Crystal	System	Method	Remark	Quadrupole coupling C_Q of ⁷¹Ga [MHz]
a-InGaZnO₄ cooled at a rate of 3 × 10¹² K/s	Ga atom (bonded to 4 O at 1.81 to 1.89 Å), melt-quench model no. 4, without defects	r²SCAN with semicore states	such values missed their lab check; a learned potential made the glass	16.0